Simulation summary

formula; symmetry; measured; method; remark; enthalpy of formation [eV atom⁻¹]
Ba2LaAsO6; Fm-3m, #225; -; WC; -; -2.65
ZrSiO4; Cmmm, #65; ZrSiO4 (tetragonal, I41/amd): formation enthalpy = -486.4 kcal/mol, or -3.515 eV/atom (298 K); DFT (LDA); -; -3.20
CuPt-ordered In2AsSb; R3m; -; DFT-r2SCAN; doubtful: it includes the strain energy of another functional's geometry; -0.30
rock-salt HfN; -; formation enthalpy = -374 kJ/mol (298 K); revPBE; doubtful: it includes the strain energy of another functional's geometry; -1.74
ZrBr4; P2/c, #13; ZrBr4 (cubic, Pa-3): formation enthalpy = -760.7 kJ/mol (298 K); DFT (LDA); doubtful: it includes the strain energy of another functional's geometry; -1.72
ordered Mg0.25Zn0.75Te; Cm, #8; -; MACE-MPA-0 (machine-learned potential); -; -0.59
SrN2; I4/mmm, #139; -; RPBE; -; -0.56
ZrPtS4; P-3m1, #164; -; DFT-PBEsol; doubtful: it includes the strain energy of another functional's geometry; -1.01
InAgO; Cmme, #67; -; DFT-r2SCAN; doubtful: it relaxed to a cell whose proportions differ from the given one's by over 8%; -0.36
TaCu; P-6m2, #187; -; DFT-PBEsol; -; 0.26
ordered Ga0.75Al0.25As0.75Sb0.25; P3m1, #156; -; PET-OMat-S (machine-learned potential); -; -0.26
Ta2CuAl5; P4/mmm, #123; -; DFT-PBEsol; doubtful: it includes the strain energy of another functional's geometry; -0.19
Y2BiP3; P-6m2, #187; -; DFT-PBEsol; -; -0.87
TaP2; C2/m, #12; -; DFT-PBEsol; -; -0.78
ZrMoSi4; P2, #3; -; DFT-PBEsol; -; -0.59
Co2Cu; P4/mmm, #123; -; RPBE; -; 0.74
PbPd3Se4; Pmmm, #47; -; DFT-PBE; -; -0.20
NbTiAl10; P312, #149; -; DFT-PBEsol; -; -0.20
LaLuB6C6; R3m, #160; -; DFT-PBEsol; -; -0.05
ordered CdS0.25Se0.5Te0.25; Pmm2, #25; -; DFT-PBEsol; -; -0.51
Sc5GaN6; C2/m, #12; -; DFT-PBEsol; -; -1.72
Li2CdPb; F-43m, #216; -; DFT-r2SCAN; -; -0.32
Ca6PSbCl6; P4/mmm; -; DFT-PBE; -; -1.96
Sc3Al; P6_3/mmc, #194; -; DFT-PBEsol; doubtful: it includes the strain energy of another functional's geometry; -0.27